## AmOBr (americium oxybromide), 2D form, +1.5% biaxial strain in its plane
TM results
remark: doubtful
work function: 5.23 eV

## ordered TiS₀.₅Se₁.₅, 2D form
GGA-PBEsol results
work function: 5.38 eV

## MoSn₃Se₈, 2D form
PBEsol+SOC results
remark: not the ground state
work function: 5.46 eV

## VCl₃ (vanadium(III) chloride), 2D form, on the lattice of TiCl3
GGA-PBEsol results
work function: 5.73 eV

## TiSSe, 2D form, +1% uniaxial strain in its plane, at right angles to a shortest lattice vector
HSE results
work function: 5.33 eV

## TaSSe, 2D form, +1% uniaxial strain along a shortest lattice vector
r²SCAN results
remark: doubtful
work function: 5.86 eV

## ZnIn₂O₄ (zinc indate), 2D form
GGA-PBEsol results
remark: doubtful
work function: 6.39 eV

## ZrTe₂ (zirconium ditelluride), 2D form
DFT-LDA results
work function: 5.07 eV

## Nb2S2SeTe, sheet
HSEsol results
remark: doubtful: this k-mesh is coarse for a metal
work function: 6.01 eV

## MoReSe4, sheet
DFT-LDA results
work function: 4.54 eV

## NbSnSe4, sheet, +3% biaxial strain in its plane
DFT-LDA results
work function: 5.83 eV

## HfZrTaS₆, 2D form, -1.2% biaxial strain in its plane
AM05 results
remark: doubtful
work function: 5.34 eV

## TaMoS2Se2, sheet, +4% uniaxial strain along a shortest lattice vector, other dimensions held
r²SCAN results
remark: doubtful
work function: 6.01 eV

## WSeTe, sheet
DFT-LDA results
work function: 4.79 eV

## TaS₂ (tantalum disulfide), 2D form, +1.2% uniaxial strain in its plane, at right angles to a shortest lattice vector
WC results
work function: 6.06 eV

## WMo₂ReS₈, 2D form, +2% uniaxial strain along a shortest lattice vector
GGA-PBEsol results
work function: 4.06 eV

## NbS₂ (niobium disulfide), 2D form, -1% uniaxial strain in its plane, at right angles to a shortest lattice vector
GGA-PBEsol results
work function: 5.34 eV

## ordered GeS₁.₅Te₀.₅, 2D form, +1.6% biaxial strain in its plane
WC results
work function: 5.49 eV

## OsReO₆, 2D form, +3.2% biaxial strain in its plane
r²SCAN results
remark: doubtful
work function: 6.25 eV

## NbSnTe₄, 2D form
DFT-LDA results
work function: 5.31 eV

## NbMoTe₄, 2D form
optB86b-vdW results
work function: 5.04 eV

## WSnSeS₃, 2D form
HSE12s results
remark: doubtful
work function: 5.84 eV

## ZrSn₃Se₈, 2D form
DFT-LDA results
remark: doubtful
work function: 6.01 eV

## Re₂MoS₆, 2D form
GGA-PBEsol results
work function: 4.26 eV